Simulation summary

When Cu<sub>2</sub>SCl (Pmn2<sub>1</sub>, #31) is calculated with r2SCAN meta-GGA, the G-modulus is 14 GPa and the modulus of elasticity in tension is 38 GPa.
When NiRe<sub>3</sub> (P6<sub>3</sub>/mmc, #194) is calculated with Meep, on r2SCAN, the dense-line contrast of the mask is 91.0 % and the mask ΔBF between two pitches is 12.1 nm.
We ran r2SCAN meta-GGA on Sn<sub>2</sub>Cu<sub>3</sub>Si<sub>3</sub>P<sub>6</sub> (I-43m, #217) and found that its mean atomic volume is 18 Å3/atom.
We ran vdW-DF-cx on yttrium diselenide (P4/nmm, #129) and found that its magnetic moment is 0.0 μ_B/atom.
When half-Heusler HfCoSb (F-43m) (temperature: 300) is calculated with HSE06 hybrid DFT, the c-axis κ<sub>l</sub> at room temperature obtained by solving the BTE at the HSE06 level is 23.39 W m⁻¹ K⁻¹. Experiment gives it a thermal conductivity of 15 W/(m K) (half-Heusler, 323 K, undoped).
When Ba<sub>3</sub>RbO<sub>2</sub> (P2<sub>1</sub>/m, #11) is calculated with r2SCAN meta-GGA, the formation enthalpy is -1.8 eV/atom.
We ran r2SCAN meta-GGA on Mo<sub>3</sub>RbTe<sub>3</sub> (P6<sub>3</sub>/m, #176) and found that its formation enthalpy is -0.6 eV/atom.
When WIrB4 (Pmma) is calculated with r2SCAN meta-GGA, the G-modulus is 219 GPa and the modulus of elasticity in tension is 535 GPa.
We ran HSE06 hybrid DFT on Zn2Sn3O8 (P63mc) and found that its theoretical smallest direct gap is 3.36 eV, its mass per unit volume is 6.46 g/cm³ and its energy relative to the most stable decomposition products is 80 meV/atom.
When Be<sub>2</sub>Si<sub>2</sub>C<sub>3</sub> (P4<sub>2</sub>/nmc, #137) is calculated with r2SCAN meta-GGA, the ion-clamped dielectric constant (r²SCAN) is 6.76.
When HgAg<sub>3</sub>PO<sub>4</sub> (C2, #5) is calculated with HSEsol, the formation enthalpy is -1.1 eV/atom.
We ran Boltzmann equation in the hybrid HSE06 on CuRbTeSe<sub>3</sub> (P2<sub>1</sub>2<sub>1</sub>2<sub>1</sub>, #19) (temperature: 300) and found that its orientation-averaged phonon thermal conductivity at room temperature calculated with the HSE06 hybrid functional is 0.35 W m⁻¹ K⁻¹, its HSE06-BTE phonon thermal conductivity at room temperature, minimised over all directions is 0.16 W m⁻¹ K⁻¹, its highest-to-lowest directional ratio of lattice thermal conductivity κ<sub>l</sub> at room temperature obtained by solving the BTE with HSE06 is 3.76, its phonon ⟨Γ/ω⟩ at room temperature (HSE06, BTE) is 7.20 % and its off-diagonal fraction κ<sub>OD</sub>/κ<sub>L</sub> at room temperature from phonon Boltzmann transport at the HSE06 level is 33.12 %.
When Al<sub>4</sub>GaAs<sub>5</sub> (R3m, #160) (temperature: 300) is calculated with Boltzmann equation in r2SCAN, the κ<sub>l</sub>,avg at room temperature (r²SCAN) is 45.6 W m⁻¹ K⁻¹, the minimum principal component of κ<sub>ph</sub>(300 K) from the BTE at the r²SCAN level is 28.64 W m⁻¹ K⁻¹, the κ<sub>L</sub> anisotropy (max/min) at room temperature from the r²SCAN phonon BTE is 1.89, the mean relative phonon linewidth at room temperature (BTE, r2SCAN) is 0.30 % and the fraction of the phonon thermal conductivity carried by interband tunneling at room temperature (r2SCAN BTE) is 0.00 %.
When a (331) slab of lanthanum dititanate pyrochlore is calculated with r2SCAN meta-GGA, the surface formation energy is 1.0 J/m^2.
We ran Meep, on r2SCAN on CuYC (P4<sub>2</sub>/mmc, #131) (gap: HSE06) and found that its mask ΔBF between two pitches is 6.1 nm and its dense-line contrast of the mask is 97.9 %.
We ran r2SCAN meta-GGA on a (100) slab of WCa<sub>3</sub>N<sub>3</sub> (Cmcm, #63) and found that its surface formation energy is 1.0 J/m^2.